Simulation summary

## Nb15C8As [Cm]
DFT (r2SCAN) results
magnetic moment per atom: 0.00 μB/atom

## Cd<sub>24</sub>Be<sub>7</sub>CrSe<sub>32</sub> [#215]
r²SCAN+rVV10 results
remark: the magnetic order is undecided
magnetic moment per atom: 0.06 μB/atom

## Ag<sub>2</sub>Se [#62]
DFT (r2SCAN) results
magnetic moment per atom: 0.00 μB/atom

## Zn<sub>2</sub>GeSiN<sub>4</sub> [#4]
DFT (r2SCAN) results
magnetic moment per atom: 0.00 μB/atom

## anti-ThCr2Si2-type Er<sub>2</sub>BiO<sub>2</sub>
DFT (r2SCAN) results
remark: 4f moments left out
magnetic moment per atom: 0.00 μB/atom

## Ag<sub>8</sub>Au [#139]
r²SCAN+rVV10 results
magnetic moment per atom: 0.00 μB/atom

## BiRhS [#198]
r²SCAN+rVV10 results
magnetic moment per atom: 0.00 μB/atom

## TmSb [Fm-3m]
DFT (r2SCAN) results
remark: 4f moments left out
magnetic moment per atom: 0.00 μB/atom

## defect stannite ZnGa<sub>2</sub>Se<sub>4</sub>
DFT (r2SCAN) results
magnetic moment per atom: 0.00 μB/atom

## Sb<sub>2</sub>Se<sub>2</sub>S [#62]
r²SCAN+rVV10 results
magnetic moment per atom: 0.00 μB/atom

## SmNiIr [#74]
DFT (r2SCAN) results
remark: 4f moments left out
magnetic moment per atom: 0.00 μB/atom

## ordered Ba<sub>0.25</sub>Sr<sub>0.75</sub> [#221]
DFT (r2SCAN) results
remark: the magnetic order is undecided
magnetic moment per atom: 0.18 μB/atom

## La<sub>3</sub>Cu<sub>2</sub>Si<sub>3</sub> [#63]
DFT (r2SCAN) results
magnetic moment per atom: 0.00 μB/atom

## BaRh<sub>3</sub>Si<sub>2</sub> [#74]
DFT (r2SCAN) results
magnetic moment per atom: 0.00 μB/atom

## TiNb<sub>2</sub>O<sub>6</sub> [#150]
DFT (r2SCAN) results
magnetic moment per atom: 0.22 μB/atom

## VMo2O6 [P42/mnm]
DFT (r2SCAN) results
magnetic moment per atom: 0.00 μB/atom